TiN(111), with a full layer of NH in the places of the next N, surface N atom (bonded to H and 3 Ti, and to Zn of the adsorbate; 0.1 Å above the adsorbate-free surface's top heavy atom; one of 2 alike) beside the adsorbed product of the step N-H* + ZnEt2 → N-ZnEt* + C2H6, coverage 1.08 per nm² by r2SCAN on r2SCAN+rVV10 geometries (remark: an idealized termination; the product may have lower forms) → Bader atomic charge q(N) in the electronic ground state -1.53 e, Bader charge of N with the core hole (hole charge included) -1.39 e
wurtzite GaN [P63mc], B on Ga's site next to interstitial N, charge +3 by r²SCAN → Q_N (Bader, single atom at r = 0.7 Å from the defect centre) -0.49 e, mean net Bader charge of 2 nitrogen atoms located 1.8 Å from the center of the defect (algebraically lower of 2 site types there) -1.84 e, N Bader charge averaged over 2 atoms of the type with the higher signed value among 2 types 1.8 Å from the defect center -0.81 e, q_Bader(Ga) averaged over 2 atoms 3.1 Å from the defect center 1.63 e, q_Bader(Ga) averaged over 2 atoms 3.2 Å from the defect center 1.57 e, q_Bader(Ga) averaged over 6 atoms 3.3 Å from the defect center 1.62 e